{"formula": "Al(dmap)(CH3)2 adsorbed on Al-terminated θ-CuAl2(001)", "case": "dmap: 1-dimethylamino-2-propoxide", "xc": "r2SCAN+rVV10//rev-vdW-DF2", "remark": "the same calculation in rev-vdW-DF2 missed its lab check", "E_ads (negative if bound) [eV]": -1.79, "formation energy E_f with respect to solid aluminum and gaseous CH4, H2O, NH3 and H2 [eV]": 3.00}
{"formula": "AlMe3 adsorbed on dried amorphous SiO2, with strained, exposed Si and 1.4 free OH per nm²", "case": "coverage 0.69 per nm², intact", "xc": "RPBE-D3//r2SCAN+rVV10", "remark": "the same calculation in r2SCAN+rVV10 missed its lab check; partly dissociated, with a bond stretched by over 18%; one small patch, and a learned potential made the glass; counts from the monomer, though the vapour can be largely dimers; the surface is metastable, as it has a lower form; at best metastable, as a reacted form is lower in r2SCAN+rVV10", "adsorption energy E_ads (negative = exothermic) [eV]": -1.22}
{"formula": "SF6/a-Al2O3 with 7.2 surface OH groups per nm²", "case": "coverage 0.90 per nm², intact", "xc": "r2SCAN+rVV10", "remark": "not checked against measurements; one small patch, and a learned potential made the glass; the surface is metastable, as it has a lower form; a bond of the surface opens", "adsorption energy E_ads (negative = exothermic) [eV]": -0.42}
{"formula": "AlCl3 on the bare molybdenum (110) surface", "case": "coverage 0.89 per nm², intact", "xc": "RPA@PBEsol//r2SCAN+rVV10", "remark": "not checked against measurements; counts from the monomer, though the vapour can be largely dimers; at best metastable, as a reacted form is lower in r2SCAN+rVV10", "adsorption energy E_ads (negative = exothermic) [eV]": -2.24}
{"formula": "ethyl thiol on an unpassivated tantalum (110) surface", "case": "coverage 0.81 per nm², intact", "xc": "r2SCAN+rVV10", "remark": "this method missed its lab check; at best metastable, as a reacted form is lower in r2SCAN+rVV10", "adsorption energy E_ads (negative = exothermic) [eV]": -1.96}
{"formula": "atomic Cl adsorbed on Si-terminated C54-TiSi2(111) precovered with 17.6 Si per nm²", "case": "1.36 nm² cell", "xc": "rev-vdW-DF2", "remark": "this method missed its lab check on clean surfaces; the surface itself rearranges; the layer rearranges into a lower form than its reference; the layer has a lower arrangement that the search missed; the search may have missed a lower arrangement of the layer", "E_ads (negative if bound) [eV]": -3.91, "weakening of adsorption relative to the clean surface (positive if weaker) [eV]": -0.62}
{"formula": "SiCl2 on Si(100)-(2×1) with each dimer atom capped by a single Cl", "case": "coverage 0.85 per nm², intact", "xc": "ωB97M-V//r2SCAN+rVV10", "remark": "not checked against measurements; at best metastable, as a reacted form is lower in r2SCAN+rVV10", "adsorption energy E_ads (negative = exothermic) [eV]": -0.31}
{"formula": "OH precursor or reactant on an unpassivated β-Mo2N(001) surface", "case": "coverage 0.69 per nm², intact", "xc": "r2SCAN+rVV10", "remark": "this method missed its lab check; the surface is metastable, as it has a lower form", "adsorption energy E_ads (negative = exothermic) [eV]": -3.97}
{"formula": "PhSH adsorbed on β-Si3N4(0001) with 6.0 NH2 and 6.0 NH per nm²", "case": "coverage 0.67 per nm², intact", "xc": "HSE06-D3//r2SCAN+rVV10", "remark": "not checked against measurements", "adsorption energy E_ads (negative = exothermic) [eV]": -0.64}
{"formula": "acetylacetone (enol) adsorbed on amorphous HfO2 with 6.7 OH per nm²", "case": "coverage 0.84 per nm², intact", "xc": "RPA@PBEsol//r2SCAN+rVV10", "remark": "not checked against measurements; one small patch, and a learned potential made the glass", "adsorption energy E_ads (negative = exothermic) [eV]": -1.17}
{"formula": "cyclo[CH(CH2CH3)CH2CH2CH2CH2]* on Rh(211)", "xc": "optB88-vdW//rev-vdW-DF2", "remark": "the same calculation in rev-vdW-DF2 missed its lab check", "E_ads (negative if bound) [eV]": -1.11, "energy of formation from CH4(g) and H2(g) [eV]": 3.55}
{"formula": "GaN(0001) with OH on three of every four top Ga atoms and H2O on the fourth, with adsorbed HfCl4", "case": "coverage 0.95 per nm², intact", "xc": "rev-vdW-DF2//r2SCAN+rVV10", "remark": "not checked against measurements; the slab has an unscreened polarization field; the surface is metastable, as it has a lower form; a bond of the surface opens", "adsorption energy E_ads (negative = exothermic) [eV]": -1.80}